Computed values

a-SiO₂ with 1.4 free OH/nm², ligand transfer O* + PCl3 → O-PCl2* + Cl*, which hands Cl to a top Si atom (originally bonded to 4 O), 1.45 nm² surface cell by ωB97M-V//r²SCAN+rVV10 (remark: not checked against measurements; one patch of a glass that a learned potential made; the site is in a strained three-membered ring; the surface is metastable, as it has a lower form) -> pre-reaction adsorption energy, negative for a bound state -0.54 eV, reaction energy from the separated reactants to the product -1.63 eV, ΔE (separated reactants → product, best site) -1.77 eV
amorphous InGaZnO4, Ga atom (bonded to 4 O; 2.89 Å from the defect) at an O vacancy (charge 0; the missing O was bonded to 3 In and 1 Ga; nearest metals In at 1.9 Å, In at 2.0 Å, In at 2.5 Å, Ga at 2.5 Å and Ga at 2.9 Å) by LAK on r²SCAN geometries (remark: such values missed their lab check; a learned potential made the glass) -> C_Q(⁷¹Ga) -11.2 MHz